1. reaction [Pd(C$_{2}$H$_{4}$NO$_{2}$)(H$_{2}$O)$_{2}$]⁺(aq) ⇌ [Pd(C$_{2}$H$_{4}$NO$_{2}$)(OH)(H$_{2}$O)](aq) + H⁺(aq), ligand, in any protonation state: glycinate: ωB97M-V/SMD//B3LYP-D4 with 12 explicit outer waters (remark: this method missed its lab check; the method's mean absolute error on like measurements is 1.6 log units) acidity constant pK_a at 25 °C 6.2, ΔG° of reaction at 25 °C 35.6 kJ mol⁻¹
2. gas-phase adduct of RhCl3 with Si2H6 preceding oxidative addition to form Rh(SiH3)2Cl3, singlet: r2SCAN-D4//ωB97X-D3(BJ) (remark: not checked against measurements; a ground state's spin is unsure) enthalpy relative to the separated reactants at 298 K -92.2 kJ mol⁻¹
3. clean GaAs(110), strained by −3.0% in its plane, neutral Sb atom on As's site, 1.27 nm² cell: r2SCAN+rVV10 top-layer Sb Bader charge -0.27 e, Bader charge of Sb in the first subsurface layer -0.40 e, Sb Bader charge, third atomic layer -0.43 e, Sb Bader charge (4th atomic layer) -0.41 e, net Bader charge on the Sb atom in the sixth atomic layer -0.42 e
4. 2×1 reconstructed (100) face of silicon with one OH and one hydrogen per dimer in a same-side arrangement along the row, after 0.8 OH groups per square nanometer are swapped for fluorine, recoil ejection of SiF from the surface, recoil group: whole SiF, direction: outward normal, Si-Si bonds to surface: 3, depth of group's Si below highest atom: 2.11 Å, cell: 1.18 nm², temperature: 0 K: r²SCAN (remark: Bader's method divides the host's own bonds unreliably) pre-recoil Bader charge Q$_{B}$ of the Si that receives the kick 0.81 e, mean Bader charge ⟨q_Si⟩ of its bonding partners before the recoil 0.19 e
5. a-GaZnO (Ga:Zn = 5:1), O atom (neighbours Ga at 1.86 Å (which has 3 O), Ga at 1.88 Å (5 O), Ga at 1.96 Å (5 O); 3.44 Å from the defect) at an O vacancy holding one H (charge 0; as H on metal; the missing O was bonded to 3 Ga and 1 Zn; nearest metals Ga at 1.6 Å, Ga at 1.9 Å, Ga at 2.0 Å, Zn at 2.6 Å and Ga at 3.5 Å): HSE06 on r2SCAN geometries (remark: not checked against measurements; a learned potential made the glass; this form is never the stable one in HSE06) isotropic component of the ¹⁷O hyperfine tensor -67.9 MHz, ¹⁷O hyperfine principal value (smallest in magnitude) -58.2 MHz, intermediate-magnitude ¹⁷O A-tensor principal component -58.9 MHz, ¹⁷O HFC tensor principal value of greatest magnitude -86.7 MHz
6. beta-gallium oxide (C2/m), (Li$_\text{Ga}$ + N$_\text{O}$) complex, charge +2, at a 3-fold site of O and a 4-fold site of Ga, C1 symmetry, local vibrational mode: the 3rd highest of 3: RPBE at r2SCAN's lattice (remark: its lab check passed, but had no case like this; may lie within the host's longitudinal optical band) ω$_{harm}$ (80-site cell, 1 k-point) 802 cm-1
7. tantalum nitride (TaN) (P$\bar{6}$2m), point defect Al$_\text{N}$: optB86b-vdW on r2SCAN geometries (remark: not checked against measurements; may not be converged with the cell's size) Al impurity formation energy, referenced to bulk Al and N$_{2}$ 8.83 eV
8. gaseous methanethiol (MeSH), S atom (bonded to H and C), isolated-molecule calculation: all-electron r2SCAN ΔSCF on r2SCAN+rVV10 geometries ΔE$_{B}$(S 2p3/2) relative to S bound to 2 H in H$_{2}$S(g) -0.74 eV
9. zinc orthostannate (Zn$_{2}$SnO$_{4}$) (P4$_{1}$22), point defect Mo$_\text{i}$: DD-RSH-CAM (remark: this charge state isn't settled) Mo–O nearest-neighbour bond length for charge +6 1.76 angstrom, Mo–O nearest-neighbour bond length for charge +5 1.88 angstrom
10. Sn(NMe2)4 adsorbed on fluorinated bixbyite In2O3(111), with 3.4 bridging F per nm², not dissociated, surface concentration 0.56E14 cm-2: r2SCAN+rVV10 (remark: a bond of the surface opens) net QTAIM charge of the adsorbate 0.29 e, ΔE$_{vac}$ on adsorption -0.82 eV
11. α-alumina (R$\bar{3}$c), (C$_\text{Al}$ + Ca$_\text{Al}$) complex, charge -1, spin 1/2, about C1 symmetry, nucleus: Ca with 6 O at 2.06 to 2.37 Å, part of the defect, 3.18 Å from the atom with the most spin: PBEsol on HSE06 geometries calcium-43 NQCC -4.23 MHz, spin-up minus spin-down electron count in the atom's Voronoi cell 0.004 electrons
12. Re (P63/mmc), free-standing 1.78 nm thick (0001) film, 8 atomic layers, 300 K, current along [11-20]: PBEsol on rescaled r2SCAN geometries (remark: not checked against measurements) width-normalized ballistic conductance at ΔE$_{F}$ = -0.2 eV 31.5 G₀/nm, width-normalized ballistic conductance at ΔE$_{F}$ = -0.1 eV 27.7 G₀/nm, width-normalized ballistic conductance at ΔE$_{F}$ = +0.1 eV 23.1 G₀/nm, width-normalized ballistic conductance at ΔE$_{F}$ = +0.2 eV 23.8 G₀/nm
13. gas-phase dissociative ionization e⁻ + SbMe2(SMe) → SbMe2 + SMe⁺ (rearranged) + 2 e⁻: ωB97M-V//ωB97X-D3(BJ) (remark: not checked against measurements) minimum energy thermochemically required for the reaction at 0 K 10.37 eV
14. amorphous HfO2 with 6.7 F per nm², Mo atom (bonded to 6 C) of intact adsorbed Mo(CO)6, coverage 0.84 per nm²: r2SCAN on r2SCAN+rVV10 geometries (remark: one small patch, and a learned potential made the glass; the surface is metastable, as it has a lower form) atoms-in-molecules (AIM) charge on Mo in the ground state 1.41 e, Mo Bader charge (core-hole state, incl. hole charge) 1.13 e, gain in QTAIM electron population of the adsorbate due to the core hole (exaggerates the charge transfer) 0.06
15. NbC (Fm-3m), Cd migration by the vacancy mechanism, on C's site, paired with a vacancy of C: optB86b-vdW on r2SCAN geometries (remark: not checked against measurements; activation energies built on it missed their lab check) migration barrier in all three dimensions 2.98 eV, maximum saddle-point energy of the dopant-moving jumps, with the lowest dopant–vacancy pair as zero 2.80 eV
16. a-InGaZnO (In:Ga:Zn = 2:3:1), O atom (neighbours Ga at 1.83 Å (which has 4 O), In at 2.07 Å (6 O), In at 2.19 Å (5 O)), defect-free, melt-quenched sample 6, broadened by 1 eV, energy scale aligned to the experimental peak of ZnO: r2SCAN with a full core hole (remark: not checked against measurements; a learned potential made the glass) oxygen K-edge photoabsorption cross section at peak 1 of 5 1.05 Mb, O K-edge XAS intensity at the top of peak 2 of 5 (as a cross section) 0.97 Mb, maximum cross-section of the 3rd of 5 peaks in the O K-edge absorption spectrum 0.73 Mb, O K-edge XAS intensity at the top of peak 4 of 5 (as a cross section) 0.54 Mb, O K-edge XAS intensity at the top of peak 5 of 5 (as a cross section) 0.50 Mb
17. zinc-blende gallium arsenide, point defect Ti$_\text{Ga}$, charge state q = 0, spin S = 1/2: r2SCAN + T-matrix and Boltzmann transport (remark: this method missed its lab check; leaves out scattering by the defect's spin or reorientation) lattice thermal conductivity at 300 K for a defect concentration of 1 × 10¹⁷ cm⁻³ 42.5 W/mK, κ$_{lat}$(300 K) at a defect concentration of 1×10¹⁸ cm⁻³ 42.2 W/mK, 300 K lattice thermal conductivity at a defect density of 1E19 cm-3 39.3 W/mK, lattice thermal conductivity at 300 K for a defect concentration of 1 × 10²⁰ cm⁻³ 27.3 W/mK, phononic thermal conductivity at 300 K with 1 × 10²¹ defects per cubic centimetre 12.1 W/mK
18. surface-bound C$_{2}$H$_{4}$ on aluminum-terminated NiAl(100): r2SCAN+rVV10//rev-vdW-DF2 (remark: the same calculation in rev-vdW-DF2 missed its lab check on binding energies) adsorption free energy in the harmonic approximation at 200 °C and 10 Pa -0.74 eV, adsorption free energy in the harmonic approximation at 300 °C and 10 Pa -0.49 eV, adsorption free energy in the harmonic approximation at 400 °C and 10 Pa -0.25 eV
19. gaseous norbornadiene, name: bicyclo[2.2.1]hepta-2,5-diene: G0W0@ωB97X-D3(BJ)//ωB97X-D3(BJ) (remark: not checked against measurements) binding energy of the occupied level numbered 12 from the HOMO, degenerate sets counted once 22.4 eV, binding energy of the occupied level numbered 13 from the HOMO, degenerate sets counted once 23.6 eV, binding energy of the occupied level numbered 14 from the HOMO, degenerate sets counted once 27.4 eV
20. hydroxylated wurtzite ZnO(0001) (5.6 bridging OH/nm²), Si atom (bonded to 2 N and 2 C, and to O of the surface) of intact adsorbed SiMe2(NMe2)2, areal coverage of 0.92 per square nanometer: r2SCAN ΔSCF on r2SCAN+rVV10 geometries (remark: not checked against measurements; the slab has an unscreened polarization field; a bond of the surface opens) Si 2p3/2 BE shift vs. Si bonded to 2 N and 2 C in Me2Si(NMe2)2(g) -1.37 eV, initial-state part of the Si 2p3/2 shift (relative to Si bonded to 2 N and 2 C in gaseous SiMe2(NMe2)2) -0.07 eV, final-state (screening) part of the Si 2p3/2 shift (relative to Si bonded to 2 N and 2 C in gaseous SiMe2(NMe2)2) -1.30 eV
21. fluorine-assisted abstraction N$_{2}$H$_{4}$* + F* → NH$_{2}$NH* + HF* on Ir(211) precovered with 12.8 F per nm², 1.09 nm² of surface per periodic cell: rev-vdW-DF2 (remark: not checked against measurements; the layer rearranges into a higher form than its reference, and a lower one may exist; an adsorbed state may be short-lived) reaction energy relative to isolated adsorbed species, without coadsorbate interactions 0.48 eV
22. initially bare Al(111), then modified (added F: 3.6 per nm²), recoil ejection of AlF from the surface, kick along the outward normal to the group AlF as a whole with ligands that it shared with its neighbours, which has 8 Al-Al and 1 F-Al bonds to the surface and whose Al lies 3.72 Å below the highest atom, 0.83 nm² cell at 0 K: r2SCAN+rVV10 on r2SCAN geometries (remark: the same calculation in r2SCAN missed its lab check on differences between elements' cohesive energies) ΔE for removal of neutral AlF to infinity (all atoms frozen) 4.03 eV
23. cubic yttrium oxide (Ia$\bar{3}$), (Al$_\text{Y}$ + O$_\text{i}$) complex, -2 charge state, on the yttrium site with 6 oxygen neighbors between 2.25 and 2.33 Å: r²SCAN (remark: such values missed their lab check, which had only other elements) average initial-state Y 3d core-level shift (CLS, binding-energy scale) from pristine bulk for 2 atoms in the shell 2.6 Å from the defect center, lower in value of the shell's 2 environments -0.46 eV, initial-state Y 3d core-level shift (CLS, binding-energy scale) from pristine bulk for one atom in the shell 2.6 Å from the defect center, higher in value of the shell's 2 site classes -0.32 eV, initial-state Y 3d core-level binding energy shift relative to the pristine crystal for an atom 3.8 Å from the defect center -0.59 eV, initial-state Y 3d core-level binding energy shift relative to the pristine crystal for an atom 3.9 Å from the defect center -0.60 eV, initial-state Y 3d core-level binding energy shift relative to the pristine crystal for an atom 5.1 Å from the defect center -0.76 eV
24. amorphous In-Ga-Zn oxide (In:Ga:Zn = 1:3:6), O atom (bonded to 1 Ga and 3 Zn; 2.92 Å from the defect) at an O vacancy (charge 0; the missing O was bonded to 2 Ga and 1 Zn; nearest metals Ga at 1.5 Å, Ga at 1.6 Å, Zn at 2.4 Å, Ga at 3.3 Å and Zn at 3.5 Å): r²SCAN (remark: not checked against measurements; a learned potential made the glass; with the core hole its sign may differ) initial-state O 1s core-level shift (CLS) from the mean O binding energy in the defect-free film 0.61 eV, initial-state oxygen 1s core-electron binding energy minus that of the same atom without the defect 0.22 eV
25. zinc-blende ZnS, point defect Sn$_\text{Zn}$, lowest-energy structure taken separately for each charge: r²SCAN (remark: not checked against measurements) relaxation volume ΔV$_{rel}$ of the 0 charge state 22.2 Å³, formation energy sensitivity to equibiaxial tensile strain in the (001) plane for the defect with charge 0, ∂E$_{form}$/∂ε -88 meV/%, ∂E$_{form}$/∂ε for [110] uniaxial loading with free lateral relaxation, tensile strain positive, charge 0 -45 meV/%
26. TaC (Fm-3m), dissolved Sb, rich limits set by the pure elements or spontaneous vacancies, ignoring other compounds: RPBE on r2SCAN geometries (remark: the same calculation in r2SCAN missed its lab check) activation energy for Ta-vacancy-mediated diffusion at equilibrium under Ta-rich conditions, referenced to the most stable site 7.36 eV, Q (V_Ta mechanism, equilibrium, C-rich, from the most stable site) 6.95 eV
27. germanium (Ge) (Fd$\bar{3}$m), substitutional P on the Ge site at the 90° Shockley partial dislocation, Burgers vector 1/6⟨112⟩, line along ⟨110⟩, glide plane (111), core structure: glide set, with the single-period reconstruction, one defect per 16.1 Å of line: r²SCAN (remark: this method missed its lab check in Si) segregation energy to the dislocation with E$_{F}$ at VBM + 0.02 eV, sign chosen so that positive means attraction 0.39 eV, segregation energy to the dislocation with E$_{F}$ at VBM + 0.25 eV, sign chosen so that positive means attraction 0.63 eV
28. O_i point defect near the interface of a-HfO$_{2}$ on a-InGa$_{3}$Zn$_{2}$O$_{8}$, 0.1 Å into the amorphous HfO2 from interface 2, bonded to 1 Hf + 2 O at charge +2, bonded to 2 Hf + 1 In at charge -2, Fermi level at the VBM of amorphous InGa3Zn2O8, against O2 molecules: HSE (remark: one site in one model; not converged with the cell's size; not checked against measurements) formation energy (q = -2) 4.34 eV
29. β-phase ZrF$_{4}$(100) with a single added ZrF$_{4}$ unit, reaction Zr(OiPr)* + 3 F* → ZrF3(OiPr)(g) at the added Zr atom (originally bonded to 6 F), simulation cell with a 1.54 nm² cross-section parallel to the surface: ωB97M-V//r2SCAN+rVV10 (remark: not checked against measurements) desorption energy of the etching product 2.47 eV
30. NiSi (Pnma), O migration by the interstitial mechanism, at the highest saddle for diffusion in three dimensions, O next to 1 Si and 2 Ni: r²SCAN lower local-mode energy ħω_⊥ of oxygen transverse to the path (frozen host) 44 meV, higher vibrational energy ħω of O perpendicular to the migration path (host atoms fixed) 70 meV
31. 2D MoS$_{2}$ monolayer with one top S in 16 removed, etch step COF2(g) → COF (near the surface, with no covalent bond to it) + F (on 3 Mo) (COF2 breaking its C-F bond), computational cell spanning 1.40 nm² in the surface plane: rev-vdW-DF2//r2SCAN+rVV10 (remark: not checked against measurements) energy barrier from the adsorbed reactants to the transition state 1.39 eV, saddle-point energy relative to the separated-reactant asymptote 1.17 eV, energy barrier for the reverse reaction 0.47 eV, overall E$_{a}$ (max. rise from any state to a later state) 1.39 eV
32. gaseous PH2(OH), name: hydroxyphosphine: G0W0@ωB97X-D3(BJ)//ωB97X-D3(BJ) binding energy of the occupied level numbered 1 from the HOMO, degenerate sets counted once 10.1 eV, binding energy of the occupied level numbered 2 from the HOMO, degenerate sets counted once 11.9 eV, binding energy of the occupied level numbered 3 from the HOMO, degenerate sets counted once 14.8 eV, binding energy of the occupied level numbered 4 from the HOMO, degenerate sets counted once 14.8 eV, binding energy of the occupied level numbered 5 from the HOMO, degenerate sets counted once 16.9 eV